## monoclinic Bi2Sn2Te4S (Cm)
r2SCAN meta-GGA results
remark: doubtful: the cell and its end members may not have kept one structure
energy of mixing from Sn2Bi2Te5 and Sn2Bi2S5 in the Cm structure: 28.37 meV/atom

## monoclinic Bi2Sn2Te2S3 (Cm)
r2SCAN meta-GGA results
remark: doubtful: the cell and its end members may not have kept one structure
energy of mixing from Sn2Bi2Te5 and Sn2Bi2S5 in the Cm structure: 33.81 meV/atom